{"formula": "c-BN", "case": "vacancy-C pair (V(B)–C(N)), charge 0, spin 1, about C3v symmetry, nucleus: B with 4 N at 1.53 to 1.58 Å, 1.53 Å from the atom with the most spin, mean of 6 alike", "xc": "HSE06", "remark": "in a test radical the isotropic part was over 25% off the all-electron value", "A(¹¹B) principal value (smallest in magnitude) [MHz]": -4.83, "intermediate-magnitude principal value of the ¹¹B hyperfine tensor [MHz]": -8.77, "largest-magnitude principal value of the ¹¹B hyperfine tensor [MHz]": -9.58, "core-polarization correction to the ¹¹B Fermi-contact hyperfine coupling [MHz]": 0.68}